{"formula": "amorphous InGaZnO4 (cooled at 270 K/ps)", "case": "In atom (bonded to 5 O; to 4 O without the defect; 3.96 Å from the defect) at an O vacancy holding one H (charge +1; as H on metal; the missing O was bonded to 1 In and 3 Zn; nearest metals Zn at 1.9 Å, Zn at 2.3 Å, In at 2.6 Å, Zn at 2.9 Å and Ga at 3.2 Å)", "xc": "HSE06 on r2SCAN geometries", "remark": "such values missed their lab check, which had only other elements; a learned potential made the glass; includes a lasting rearrangement of the glass", "¹¹⁵In quadrupole coupling C_Q (eQV_zz/h) [MHz]": -334}
{"formula": "OH-covered Si-terminated Mo₅Si₃(110)", "case": "1.01 nm² of surface per periodic cell", "xc": "rev-vdW-DF2", "remark": "at best metastable in rev-vdW-DF2", "Φ at 15.9 adsorbates per nm² [eV]": 4.09, "average Bader charge per adsorbate at a coverage of 15.9 nm⁻² [e]": -0.73}